Y2RuSi [P21/m] / r²SCAN / reflectivity at 450 nm 54 % / reflectivity at 550 nm 51 % / reflectivity at 633 nm 54 % / reflectivity at 650 nm 55 %
ZnLa3Si3 [Imm2, orthorhombic] / r²SCAN / Drude plasma energy ħΩ_p 1.74 eV / square root of the mean-square Fermi velocity 2.51 ×10⁵ m/s / ρ_0λ product 44.2 ×10⁻¹⁶ Ω m² / lowest plasma frequency ω_p 0.61 eV / maximum plasma frequency 2.69 eV / ρ_0λ along the best axis 19.5 ×10⁻¹⁶ Ω m²
YSi [Pnma, orthorhombic] / r²SCAN / DOS(E_F) 0.45 per eV per atom
BaBiP [Cmcm] / r2SCAN+rVV10 / DOS(E_F) 0.41 per eV per atom
AlRh2La2 [Cmce, orthorhombic] / r²SCAN / imaginary part of the dielectric constant due to interband transitions at 0.5 eV 55 / imaginary part of the dielectric constant due to interband transitions at 0.75 eV 41 / imaginary part of the dielectric constant due to interband transitions at 1 eV 28 / imaginary part of the dielectric constant due to interband transitions at 1.25 eV 24 / imaginary part of the dielectric constant due to interband transitions at 1.5 eV 24 / imaginary part of the dielectric constant due to interband transitions at 2 eV 19
Cu4IrHf [F-43m, cubic] / r²SCAN / shear modulus μ 72.4 GPa / modulus of elasticity in tension 194 GPa / Poisson's ratio ν 0.34 / mass density 13.2 g cm⁻³ / bulk modulus 201 GPa / universal anisotropy index (5G_V/G_R + K_V/K_R − 6) 0.08
Cr4Mn [I4/m] / r²SCAN / DOS(E_F) 0.58 per eV per atom
Rh4NiCa2Sb3 [P-4m2, tetragonal] / r²SCAN / DOS at E_F with SOC 0.61 per eV per atom